Computed values

PBEsol gives Ti6N5 (C2/m) a D_calc of 5.33 g/cm^3, an energy relative to competing phases of -37 meV atom⁻¹ and a density of states at the Fermi level of 0.44 per eV per atom.

the study of doping limits (r2SCAN, against HSE06's band edges) predicts that Mo3Al3TlO11 (P6_3mc) has a p-type doping limit above the VBM of 0.33 eV and an E_C − E_F at the n-type doping limit of -0.11 eV.

PBEsol, at the ground state's structure predicts that LuBa2H3O2 (Cccm) has a predicted Ce³⁺ 5d level position below the host CBM of 0.73 eV.

r2SCAN+rVV10 predicts that In4Se5 (Pbcm) has a total magnetic moment per atom of 0.00 μB/atom.

r2SCAN predicts that a (01-12)-oriented surface of VScO3 (R-3) has a surface energy of 1.27 J/m².

the study of a defect in DD-RSH-CAM (with r2SCAN+rVV10's lattice and size correction) predicts that H_{i} in MoW2Cl6 (Cmce) has a formation energy of interstitial H⁺ with the Fermi level at the valence band maximum (DD-RSH-CAM, H2 gas reference) of -0.46 eV.

r2SCAN gives Fe2NiRhAs8 (P-1) a volume per atom of 16.1 Å³ per atom.

r2SCAN+U predicts that Ni5O8 (P4_332) has a ΔH_f of -0.80 eV atom⁻¹.